DFT results

We ran optB88-vdW on monoclinic Ge₃SiC₄ in Pm, monoclinic and found that its formation energy is 0.81 eV/atom. When ZrRu4Al3 in P4/mmm is calculated with HSE06, the formation energy is -0.86 eV/atom.